DFT results

At the DFT-r2SCAN level, the random-alloy phase of CuAgO in Pn3̄m (remark: The cell didn't keep the structure that is given, since it was strained by 7%, so its values are those of a distorted form) shows a formation energy of -0.33 eV atom⁻¹.

At the DFT-r2SCAN level, Fe₂La₃O₁₀ in C2/m shows a formation energy of -2.47 eV atom⁻¹.